Computed values

At the r2SCAN+U level, orthorhombic Fe3V2O8 [Cmc21] shows a max. atomic moment of 3.92 μB, a magnetization of 0.50 T and an energy by which FM order is favored over the best competing order of -82.1 meV per magnetic atom.

According to r²SCAN, SiO2 [C2/m] (no spin) has a density of 2.10 g/cc and an E_coh of 6.43 eV atom⁻¹. Experimentally, SiO2 (amorphous, fused quartz fiber) has a density of 2.2 g/cm³. Experimentally, SiO2 (amorphous, silica glass) has a cohesive energy of 6.42 eV per atom (mean atomisation enthalpy).

At the r²SCAN level, NaCl-type MnN shows a density of 6.23 g/cc, an E_coh of 4.60 eV atom⁻¹ and a DOS at the Fermi level of 0.305 per eV per atom.

According to r²SCAN, rhombohedral InWN3 [R3m] has a density of 9.09 g/cc, an energy above the convex hull of competing phases of 308 meV/atom, an E_coh of 4.96 eV atom⁻¹ and a DOS at the Fermi level of 0.45 per eV per atom.